We ran transition-state theory on optB88-vdW//r2SCAN+rVV10 (no better than guessing on published processes) on the initial uptake of WF6 with no inhibitor on TiN(111), with a full layer of O in the places of the next N, and H on one O in three versus amorphous SiO2 with 4.1 OH per nm² (precursor at 10 Pa) (remark: r2SCAN+rVV10 missed its lab check on sticking probabilities; first steps on ideal surfaces, not a film's selectivity; one patch of a glass that a learned potential made; the slab has a lower form; this approach missed its lab check on selectivity) and found that its decades of uptake selectivity, oxidised TiN over SiO2, at 250 °C is 3.7, its decades of uptake selectivity, oxidised TiN over SiO2, at 400 °C is 3.1 and its decades of uptake selectivity, oxidised TiN over SiO2, at 550 °C is 2.8.
We ran transition-state theory on rev-vdW-DF2//r2SCAN+rVV10 on the etch step (*Ge)GeCl3 → *GeCl + GeCl2(g) (GeCl2 leaving; once the site has reacted with 2 HCl) on Ge(100)-(2×1):Cl with one Cl on each dimer atom (1.28 nm² cell) (remark: r2SCAN+rVV10 missed its lab check on barriers; includes the strain of a crowded layer) and found that its log10 of the barrier-crossing rate constant in s⁻¹ at 25 °C is 1.4, its log10 of the barrier-crossing rate constant in s⁻¹ at 250 °C is 6.5 and its log10 of the barrier-crossing rate constant in s⁻¹ at 600 °C is 9.2.
When the ligand transfer F* + AlCl(CH3)2 → CH3* + AlFCl(CH3), which hands CH3 to a top Si atom (originally bonded to 3 O and 1 F) on α-cristobalite SiO2(101) with 4.9 F atoms per nm² (1.63 nm² cell) is calculated with r2SCAN+rVV10 (remark: this method missed its lab check on barriers; a higher saddle may lie on the way), the activation energy from the adsorbed state is 0.84 eV, the transition-state energy vs. reactants at infinite separation is 0.25 eV, the reverse reaction barrier with an intermediate as the initial state is 1.57 eV and the maximum energy climb along the path through desorption, from any state to a later one is 0.84 eV.
When a substitutional Er impurity at the Si site (Er_{Si}) in sinoite (disilicon dinitride oxide) is calculated with DD-RSH-CAM, the nearest-neighbour Er–O distance, charge state +3 is 2.05 Å, the Er off-site displacement, q = +3 is 2.48 Å, the nearest-neighbour Er–O distance, charge state 0 is 2.02 Å, the Er off-site displacement, q = 0 is 0.78 Å, the nearest-neighbour Er–O distance, charge state -1 is 2.02 Å and the Er off-site displacement, q = -1 is 0.36 Å.
We ran r2SCAN on r2SCAN+rVV10 geometries on an N atom (bonded to 2 C and Hf, and to Mo of the surface) of intact adsorbed Hf(NMe2)4 on O(2×1)/Mo(110) with threefold-hollow adsorption at θ_O = 0.5 (coverage 0.89 per nm²) (remark: partly dissociated, with a bond stretched by over 18%; at best metastable, as a reacted form is lower) and found that its ground-state partial charge on N from Bader analysis is -1.25 e, its final-state Bader charge of N, including the core-hole charge is -1.20 e and its increase in the adsorbate's Bader electron population with the core hole (an overestimate of the charge transfer) is 0.47.
When an interstitial C atom (C_{i}) in zinc-blende boron monophosphide in F-43m, cubic is calculated with DD-RSH-CAM (remark: a lower state may be missing; unreliable, as a larger cell changes the relaxation energy greatly; this method missed its lab check on levels), the avg. phonon energy (h⁺ capture at q = 0) is 68 meV.
We ran DLPNO-CCSD(T)/CBS//B3LYP-D4 plus ωB97M-V/SMD solvation with no outer waters on the reaction [Cu(H2O)4]⁺ + C4H13N3 ⇌ [Cu(C4H13N3)(H2O)]⁺ + 3 H2O in water (ligand, in any protonation state: diethylenetriamine) (remark: the same calculation in ωB97M-V/SMD missed its lab check; the method's mean absolute error on like measurements is 9.5 log units) and found that its log10 of the association constant at 25 °C is 18.8.
We ran optB88-vdW//rev-vdW-DF2 on ring ligand loss from adsorbed Mo(cyclo[CCHCHCHCHCH]) to give Mo* and cyclo[CCHCHCHCHCH]* on the Si termination of Mo3Si(110) (remark: this method puts whole depositions too far uphill) and found that its reaction energy relative to isolated adsorbed species, without coadsorbate interactions is 1.39 eV.
We ran r2SCAN+rVV10 on the reaction O-H* + Hf(MeCp)2Me2 → O-Hf(MeCp)2Me* + CH4 (Hf(MeCp)2Me2 = dimethylbis(methylcyclopentadienyl)hafnium) at a full inhibitor layer of butanethiol (bound by BuSH + OH* → C4H9S* + H2O; 3.3 per nm²) on a-HfO2 with an OH site density of 6.7 sites/nm² (1.19 nm² cell) (remark: a surface atom is drawn up, over an unknown barrier; an unconfirmed saddle; one patch of a glass that a learned potential made) and found that its TS bond length of the reacting H–C pair is 1.47 Å, its TS bond length of the reacting Hf–O pair is 2.34 Å, its TS bond length of the reacting O–H pair is 1.12 Å and its TS bond length of the reacting Hf–C pair is 2.47 Å.
We ran harmonic transition-state theory on r2SCAN+rVV10//rev-vdW-DF2 on the surface reaction Al(C2H5)3(ads) + IrF6(ads) → Al(C2H5)3F(ads) + IrF5(ads) on Al/Ir-terminated IrAl(110) (remark: the same calculation in rev-vdW-DF2 missed its lab check on barriers; a bond is so stretched that an adsorbate may be little more than its pieces; the surface itself rearranges; the barrier may be far too high, as the path may not begin at the reactant's lowest pose; only an estimate, as no saddle converged) and found that its log10 of the site-normalized forward rate constant in s⁻¹ at unit coverages, 200 °C is 4.9, its log10 of the site-normalized forward rate constant in s⁻¹ at unit coverages, 300 °C is 6.1 and its log10 of the site-normalized forward rate constant in s⁻¹ at unit coverages, 400 °C is 6.9.
We ran CCSD(T)//PBE0-D3(BJ) on the gas-phase reaction AuMe3(C2H4) → AuMe3 + C2H4 and found that its enthalpy of bond dissociation at 298 K is 74.8 kJ/mol.
When InGaZnO4 (amorphous, initially bare) after HF adsorption to a surface coverage of 6.0 per square nanometer (1.16 nm² cell) is calculated with r2SCAN+rVV10 (remark: a rebuilt layer, which a real surface needn't reach; from a provisional projection; one patch of a glass that a learned potential made), the initial-state average ICOHP of the back bonds to O left unbroken, for surface Ga that gains 1 added F neighbours is -5.79 eV and the mean ICOHP per intact Ga–O back bond in the modified surface, surface Ga carrying 1 added F is -5.05 eV.